B migration by the interstitial mechanism in Ta2AlC (P63/mmc) (at rest B takes a site of C and pushes that atom out) was studied in r2SCAN+rVV10 on rescaled r2SCAN geometries (remark: not checked against measurements; the lowest interstitial has a host atom off its site, which may take a high barrier to reach; in the undisturbed crystal it would dissolve less, bind to vacancies more strongly and perhaps move faster; reaching this path from the most stable site may cost more), where its migration barrier for diffusion within the (001) plane (without zero-point energy) equals 1.34 eV and its migration barrier for diffusion within the (001) plane (with zero-point energy from r2SCAN) equals 1.29 eV.

B_{i} migration in Zr (P6_3/mmc) was studied in PBEsol on rescaled r2SCAN geometries (remark: the same calculation in r2SCAN missed its lab check on diffusivities), where its migration barrier for diffusion within the (001) plane (without zero-point energy) equals 1.25 eV and its migration barrier for diffusion within the (001) plane (with zero-point energy from r2SCAN) equals 1.21 eV.